Calculated properties

the gas-phase protolysis InClI2 + HI → InI3 + HCl / CCSD(T)//ωB97X-D3(BJ) / enthalpy of reaction at 298 K: -31.6 kJ mol⁻¹
polar o-Hf₀.₅Zr₀.₅O₂ with 12.5% of the cations replaced by Ce, (001) film, -2% biaxial strain, Hf₁₄Zr₁₄Ce₄O₆₄ SQS cell, homogeneous polarization switching with polar and spacer layers interchanged / HSE06 on r²SCAN+rVV10 geometries / theoretical energy gap (at the transition state): 4.11 eV
Rh(Me-amd)(CO)2 adsorbed on Rh(111) precovered with 6.4 CH3 per nm², 1.57 nm² cell, Me-amd: N,N'-dimethylacetamidinate / optB88-vdW//rev-vdW-DF2 (remark: the same calculation in rev-vdW-DF2 missed its lab check on clean surfaces) / adsorption energy (negative values indicate binding): -2.66 eV
bare ZrN(100), ordered monolayer of the amine C12H27N (R-NH2 → RNH2*, R = dodecyl), 3.82 molecules per nm², 2 per cell / BEEF-vdW on rev-vdW-DF2 geometries (remark: not checked against measurements) / reaction energy per molecule relative to the uncoated surface and gas-phase molecules (negative = favorable): -1.40 eV / substrate work function before coating: 2.70 eV
reaction Al(N(CH3)2)3* → Al(N(CH3)2)2* + N(CH3)2* on Al-terminated RuAl(100) precovered with 2.5 (Cp) per nm², surface cell area 1.61 nm² / optB88-vdW//rev-vdW-DF2 (remark: the same calculation in rev-vdW-DF2 missed its lab check on clean surfaces' barriers; any barrier to entering the layer is left out) / transition-state level on the energy profile, with the gas-phase reactant as zero: -0.29 eV
pristine β-Ga₂O₃(010), etch step CF3I(g) → CF3 (on 1 O) + I (on 2 Ga), with the surface's Ga-O formed, and Ga-O and Ga-O parted (CF3I breaking its C-I bond), 1.37 nm² surface cell / r²SCAN+rVV10 (remark: the surface is metastable, as it has a lower form) / scissile I–C bond length in the transition structure: 2.87 angstrom
bimolecular gas-phase abstraction step F + Si(CH₃)₄ → Si(CH₂)(CH₃)₃ + HF / ωB97X-D3(BJ) / length of the first reactant's carbon–hydrogen bond undergoing reaction: 1.10 angstrom / Mayer's bond order for the reacting carbon-hydrogen bond in the first-listed reactant: 0.93 / Hirshfeld atomic charge of the carbon at the reaction centre in the first reactant: -0.24 e
anatase titanium(IV) oxide (I4₁/amd), Mg_Ti-Hᵢ associate, charge 0, spin 1/2, about Cs symmetry, nucleus: Mg with 6 O at 2.04 to 2.18 Å, part of the defect, 2.18 Å from the atom with the most spin / HSE06 hybrid DFT (remark: this charge is never the stable one; the isotropic part lacks core polarization) / ²⁵Mg HFC principal component Aii (smallest in magnitude): 0.95 MHz / intermediate-magnitude principal value of the ²⁵Mg hyperfine tensor: 1.71 MHz / ²⁵Mg HFC principal component Aii (largest in magnitude): 1.75 MHz